Computed values

HSE06 gives Zn₂OSe in I-42d, tetragonal a calculated smallest direct gap of 1.84 eV.